{"compound": "WTe2", "system": "sheet", "method": "RPBE", "calculated lowest direct bandgap [eV]": 1.233}
{"compound": "trigonal MgZnO₂", "space_group": "P3m1, no. 156", "system": "+3% biaxial strain parallel to (0001), zero out-of-plane strain", "method": "DFT (PBE)", "calculated E_gap [eV]": 1.72, "expt.": "Mg0.5Zn0.5O (alloy): band gap = 4.5 eV (film)"}